Formula, Space group, Case, Theory, Formation energy [eV]
Ag₄Al₃Co, "R3m, No. 160", "neutral point defect v_Co, supercell size: 32 atoms, reference: pure elements", SevenNet-l3i5 (machine-learned potential), 1.1
S₂Se₂SnZr, "Cm, No. 8", "neutral point defect Sn_Zr (site 2 of 2), supercell size: 24 atoms, reference: pure elements", DFT-LDA, 3.4
CPtSc₃, "Imma, No. 74", "neutral point defect Pt_Sc (15-fold site), supercell size: 30 atoms, reference: pure elements", r²SCAN+D3(BJ), 0.1
Cd₂MgSeTe₂, "Cm, No. 8", "neutral point defect v_Te (site 2 of 4), supercell size: 36 atoms, reference: pure elements", DFT (PBEsol), 2.7